compound & functional & shortest adatom–Cu bond length at the global-minimum site [Å] & adatom height at the lowest-energy site, relative to the outermost atom of the clean surface [Å] & QTAIM (Bader) charge at the minimum-energy site [e] & adatom local spin magnetic moment, magnitude, by Hirshfeld analysis at the energetically most favourable site [Bohr magnetons] \\
\hline
single aluminum adatom on copper (110) subjected to 1.5% in-plane biaxial compression & r2SCAN+rVV10 & 2.46 & 1.21 & 1.02 & 0.00 \\